Within r2SCAN+rVV10, the initially clean α-Al2O3(1-102) surface after adsorption of 8.2 HF molecules per nm² (surface unit cell of 1.22 nm²) (remark: from a provisional projection) is found to have a mean F-Al ICOHP (added F bonded to 1 Al) of -7.52 eV and a mean F-Al bond order ICOBI (added F bonded to 1 Al) of 0.56.